First-principles data

Task: estimate the transition-state theory on ωB97M-V//r2SCAN+rVV10 result for bis(ethylcyclopentadienyl)ruthenium adsorbed on a full inhibitor layer of 1,3-dimethylimidazol-2-ylidene (bound by IMe + H* → C5H9N2*; 0.7 per nm²) on methylated amorphous SiO2 (a model of SiOCH), with 2.8 Si-CH3 and 1.4 OH per nm² (1.45 nm² cell, gas at 10 Pa) (remark: not checked against measurements; one patch of a glass that a learned potential made; the slab may have a lower form; with estimated vibrations).
Answer: log10(equilibrium coverage) of the molecularly adsorbed species at 250 °C, as a fraction of sites and with reactions neglected -5.8

Q: What does transition-state theory on r2SCAN+rVV10 give for tetrakis(dimethylamido)hafnium adsorbed on a full inhibitor layer of butanal (bound by butanal → C4H8O*; 0.9 per nm²) on NH₂/NH-terminated amorphous Si₃N₄ (4.3 NH₂/nm², 4.3 NH/nm²) (1.16 nm² supercell, gas pressure 10 Pa) (remark: not checked against measurements; one patch of a glass that a learned potential made; the slab has a lower form; with estimated vibrations)?
A: The log10(equilibrium coverage) of the molecularly adsorbed species at 250 °C, as a fraction of sites and with reactions neglected is -9.4.

Task: estimate the transition-state theory on optB88-vdW//r2SCAN+rVV10 result for HfCl4 adsorbed on a full inhibitor layer of trimethoxy(propyl)silane (bound by Si(nPr)(OMe)3 → SiC6H15O3* + ½ H2; 1.9 per nm²), less one molecule per cell, on clean (0001) surface of ruthenium (1.57 nm² supercell, gas pressure 10 Pa) (remark: not checked against measurements; with estimated vibrations).
Answer: log10(equilibrium coverage) of the molecularly adsorbed species at 250 °C, as a fraction of sites and with reactions neglected 0.0

Q: What does transition-state theory on optB88-vdW//r2SCAN+rVV10 give for MoCl5 adsorbed on a full inhibitor layer of thiophene (bound by thiophene → C4H4S*; 2.7 per nm²), less one molecule per cell, on clean (110) surface of tungsten (1.48 nm² supercell, gas pressure 10 Pa) (remark: not checked against measurements; with estimated vibrations)?
A: The log10(equilibrium coverage) of the molecularly adsorbed species at 400 °C, as a fraction of sites and with reactions neglected is 0.0.

Task: estimate the transition-state theory on optB88-vdW//r2SCAN+rVV10 result for (cyclopentadienyl)tris(dimethylamido)hafnium adsorbed on a full inhibitor layer of butylphosphonic acid (bound by BuPO3H2 + OH* → PC4H10O3* + H2O; 3.3 per nm²) on OH-terminated amorphous HfO₂ (6.7 OH nm⁻²) (1.19 nm² supercell, gas pressure 10 Pa) (remark: not checked against measurements; one patch of a glass that a learned potential made; with estimated vibrations).
Answer: log10(equilibrium coverage) of the molecularly adsorbed species at 250 °C, as a fraction of sites and with reactions neglected -5.1

Task: estimate the transition-state theory on r2SCAN+rVV10 result for tricarbonyl(trimethylenemethane)ruthenium adsorbed on a full inhibitor layer of (dimethylamino)trimethylsilane (bound by SiMe3(NMe2) + H* → SiC3H9* + C2H7N; 3.9 per nm²), less one molecule per cell, on OH-terminated amorphous Ta₂O₅ (4.7 OH nm⁻²) (1.27 nm² supercell, gas pressure 10 Pa) (remark: not checked against measurements; one patch of a glass that a learned potential made; the slab has a lower form; with estimated vibrations).
Answer: log10(equilibrium coverage) of the molecularly adsorbed species at 250 °C, as a fraction of sites and with reactions neglected -9.8

Q: What does transition-state theory on optB88-vdW//r2SCAN+rVV10 give for tetrakis(dimethylamido)titanium adsorbed on a full inhibitor layer of acetic acid (bound by AcOH + OH* → C2H3O2* + H2O; 4.1 per nm²), less one molecule per cell, on amorphous TiO2 with 4.1 OH per nm² (1.46 nm² cell, gas at 10 Pa) (remark: not checked against measurements; one patch of a glass that a learned potential made; with estimated vibrations)?
A: The log10(equilibrium coverage) of the molecularly adsorbed species at 250 °C, as a fraction of sites and with reactions neglected is -5.2.

Task: estimate the transition-state theory on rev-vdW-DF2//r2SCAN+rVV10 result for bis(ethylcyclopentadienyl)ruthenium adsorbed on monoclinic ZrO₂(1̄11), hydroxylated (4.5 bridging OH per nm²) (1.33 nm² supercell, gas pressure 10 Pa) (remark: not checked against measurements).
Answer: log10(equilibrium coverage) of the molecularly adsorbed species at 250 °C, as a fraction of sites and with reactions neglected -6.3

Task: estimate the transition-state theory on rev-vdW-DF2//r2SCAN+rVV10 result for H2 adsorbed on a full inhibitor layer of bis(dimethylamino)dimethylsilane (bound by SiMe2(NMe2)2 → SiC4H12N* + C2H6N*; 1.1 per nm²) on pristine TiN(100) (1.78 nm² supercell, gas pressure 10 Pa) (remark: r2SCAN+rVV10 missed its lab check on layers' densities and losses).
Answer: log10(equilibrium coverage) of the molecularly adsorbed species at 250 °C, as a fraction of sites and with reactions neglected -10.7

Q: What does transition-state theory on HSE06-D3(BJ)//r2SCAN+rVV10 give for Mo(CO)6 adsorbed on a full inhibitor layer of iodoethane (bound by EtI + H* → C2H5* + HI; 4.5 per nm²), less one molecule per cell, on OH-terminated amorphous Al₂O₃ (7.2 OH nm⁻²) (1.11 nm² supercell, gas pressure 10 Pa) (remark: not checked against measurements; one patch of a glass that a learned potential made; the slab has a lower form; with estimated vibrations)?
A: The log10(equilibrium coverage) of the molecularly adsorbed species at 250 °C, as a fraction of sites and with reactions neglected is -7.5.

Task: estimate the transition-state theory on optB88-vdW//r2SCAN+rVV10 result for bis(cyclopentadienyl)dihydridomolybdenum adsorbed on a full inhibitor layer of butanethiol (bound by BuSH → C4H9S* + ½ H2; 5.9 per nm²), less one molecule per cell, on clean (110) surface of molybdenum (1.54 nm² supercell, gas pressure 10 Pa) (remark: not checked against measurements; with estimated vibrations).
Answer: log10(equilibrium coverage) of the molecularly adsorbed species at 250 °C, as a fraction of sites and with reactions neglected -7.0

Task: estimate the transition-state theory on optB88-vdW//r2SCAN+rVV10 result for tetraisopropoxohafnium adsorbed on Cu₂O(100) with 5.6×10¹⁴ cm⁻² bridging OH (copper native oxide model) (1.43 nm² supercell, gas pressure 10 Pa) (remark: not checked against measurements; crowded by its periodic images; includes a rearrangement of the surface).
Answer: log10(equilibrium coverage) of the molecularly adsorbed species at 250 °C, as a fraction of sites and with reactions neglected -1.9

Task: estimate the transition-state theory on r2SCAN+rVV10 result for trichloro(cyclopentadienyl)hafnium adsorbed on (3 NH₂ + 1 NH₃) per 4 top Al atoms on AlN(0001) (1.00 nm² supercell, gas pressure 10 Pa) (remark: not checked against measurements; the polar slab has an unscreened field).
Answer: log10(equilibrium coverage) of the molecularly adsorbed species at 250 °C, as a fraction of sites and with reactions neglected -8.2

Task: estimate the transition-state theory on optB88-vdW//r2SCAN+rVV10 result for RuO4 adsorbed on a full inhibitor layer of hexafluoroacetylacetone (enol) (bound by Hhfac → C5HO2F6* + ½ H2; 2.7 per nm²), less one molecule per cell, on clean (111) surface of copper (1.48 nm² supercell, gas pressure 10 Pa) (remark: not checked against measurements; with estimated vibrations).
Answer: log10(equilibrium coverage) of the molecularly adsorbed species at 250 °C, as a fraction of sites and with reactions neglected 0.0

Task: estimate the transition-state theory on optB88-vdW//r2SCAN+rVV10 result for Mo(CO)6 adsorbed on SiC (4H polytype, (0001) surface, one OH bound to each top Si) (0.98 nm² supercell, gas pressure 10 Pa) (remark: not checked against measurements; on the hexagonally stacked one of this polytype's two terraces).
Answer: log10(equilibrium coverage) of the molecularly adsorbed species at 250 °C, as a fraction of sites and with reactions neglected -8.8